DFT results

Within r²SCAN, ZrCrMn (space group Imma) is found to have a real part of the dielectric function at 633 nm of 3.5 and an ε_2 at 633 nm of 24. Within r²SCAN+U, Mn6O23Sr12 (space group P-1, No. 2) is found to have a Pugh's ratio B/G of 1.65, a compressional wave velocity of 6.53 km s⁻¹, a transverse elastic wave velocity v_t of 3.78 km s⁻¹, an average sound velocity of 4.20 km s⁻¹, a Debye temperature T_D of 528 K and a minimum lattice thermal conductivity of 1.4 W/(m·K). Within r²SCAN, AlIrRhTi (space group F-43m, No. 216) is found to have a reflectivity for light of wavelength 450 nm of 41 %, a reflectivity for light of wavelength 550 nm of 48 %, a reflectivity for light of wavelength 633 nm of 50 % and a reflectivity for light of wavelength 650 nm of 50 %. BaGe2MgRu2 (space group P4mm, No. 99) was studied in r²SCAN, where its absorption cross section per particle volume (C_abs/V) for a small sphere immersed in water, 400 to 700 nm equals 17 μm²/μm³ and its absorption cross section per particle volume (C_abs/V) for a small sphere immersed in water, 700 to 1350 nm equals 6.6 μm²/μm³. Ra2AcIrO6 (space group C2/m) was studied in HSE06, where its theoretical band gap equals 1.11 eV. Sc2SnTe (space group I4_1/amd, No. 141) was studied in HSE06, where its theoretical band gap equals 0.00 eV. Within r²SCAN, B2NdOs2 (space group Fddd, No. 70) is found to have an average Bader charge of Nd of 1.66 e, an average Bader charge of Os of -0.58 e and an average Bader charge of B of -0.25 e. Within r²SCAN+rVV10, AgIn4SbSe8 (space group R3m) is found to have a DOS at the Fermi level of 0.081 per eV per atom.